First-principles data

## BaRhAgSb2 in P4/nmm
HSE results
computed band gap with SOC: 0.00 eV